detailed balance with unit sticking on optB88-vdW//rev-vdW-DF2 gives Al(CH3CH(CH2)CH3)2Cp adsorbed on Al/Cu-terminated η2-CuAl(001) (axes b < c < a) (remark: the same calculation in rev-vdW-DF2 missed its lab check on binding energies; an adsorbate's ring lies on the surface, and has nearly left its metal) a log10 of the desorption rate constant in s⁻¹ at 200 °C of -0.2, a log10 of the desorption rate constant in s⁻¹ at 300 °C of 3.5 and a log10 of the desorption rate constant in s⁻¹ at 400 °C of 6.0.